r²SCAN molecular dynamics predicts that a knocked-on aluminum atom in AlAs [#216] (T = 0 K, N = 144 atoms, CN = 4 (As), PKA direction [0.27 -0.77 1], 48° off the PKA→As bond vector, impact parameter b = 1.0 Å to Al 3.9 Å ahead) has a maximum kinetic energy of any atom other than the PKA at a recoil energy of 6.91 eV of 1.3 eV, a maximum kinetic energy of any atom other than the PKA at a recoil energy of 8.29 eV of 1.0 eV, a maximum kinetic energy of any atom other than the PKA at a recoil energy of 9.95 eV of 1.5 eV, a maximum kinetic energy of any atom other than the PKA at a recoil energy of 10.9 eV of 0.7 eV and a maximum kinetic energy of any atom other than the PKA at a recoil energy of 11.9 eV of 0.7 eV. r²SCAN molecular dynamics predicts that a knocked-on sulfur atom in MoS2 (2H, 3-fold Mo-coordinated, 150 atoms at 0 K, r2SCAN+rVV10 cell, knock-on direction ~3° off [0001], 47° off a bond direction, 0.2 Å miss distance to the S atom 3.1 Å downstream) has a maximum kinetic energy of any atom other than the PKA at a recoil energy of 6.91 eV of 0.9 eV, a maximum kinetic energy of any atom other than the PKA at a recoil energy of 11.9 eV of 1.5 eV, a maximum kinetic energy of any atom other than the PKA at a recoil energy of 17.2 eV of 2.3 eV, a maximum kinetic energy of any atom other than the PKA at a recoil energy of 20.6 eV of 4.9 eV, a maximum kinetic energy of any atom other than the PKA at a recoil energy of 24.8 eV of 8.7 eV and a maximum kinetic energy of any atom other than the PKA at a recoil energy of 29.7 eV of 14.0 eV. r²SCAN molecular dynamics gives a recoiling Sb atom in Sb2Te3 (tetradymite structure, bonded to 6 Te, 140-atom cell at 0 K, at r2SCAN+rVV10's lattice, kicked about 3° off [0001], 53° from pointing at a bonded neighbour, on a line that passes 2.2 Å from the Te atom 4.8 Å ahead) a maximum kinetic energy of any atom other than the PKA at a recoil energy of 4 eV of 0.7 eV, a maximum kinetic energy of any atom other than the PKA at a recoil energy of 4.38 eV of 0.7 eV, a maximum kinetic energy of any atom other than the PKA at a recoil energy of 4.8 eV of 0.7 eV, a maximum kinetic energy of any atom other than the PKA at a recoil energy of 5.76 eV of 0.7 eV and a maximum kinetic energy of any atom other than the PKA at a recoil energy of 6.91 eV of 0.7 eV. r²SCAN molecular dynamics predicts that a knocked-on phosphorus atom in GaP [#216] (4-fold coordinated by Ga, 144 atoms in the cell, 0 K, knock-on direction ≈3° from [111] and 68° from an outward bond vector, Ga atom 4.0 Å ahead and 2.0 Å off that line) has a maximum kinetic energy of any atom other than the PKA at a recoil energy of 14.3 eV of 0.4 eV. r²SCAN molecular dynamics predicts that a knocked-on carbon atom in SiC [#186] (4H, one of the symmetry-inequivalent sites, CN = 4 (Si), 192-atom box, 0 K, PKA directed away from a NN ~3° off the bond line, 68° to the closest NN direction, 112° to c, impact parameter b = 1.6 Å for Si at 3.2 Å downrange) has a maximum kinetic energy of any atom other than the PKA at a recoil energy of 11.9 eV of 2.4 eV, a maximum kinetic energy of any atom other than the PKA at a recoil energy of 14.3 eV of 2.1 eV, a maximum kinetic energy of any atom other than the PKA at a recoil energy of 17.2 eV of 3.1 eV, a maximum kinetic energy of any atom other than the PKA at a recoil energy of 20.6 eV of 2.1 eV, a maximum kinetic energy of any atom other than the PKA at a recoil energy of 22.6 eV of 0.8 eV and a maximum kinetic energy of any atom other than the PKA at a recoil energy of 24.8 eV of 2.0 eV.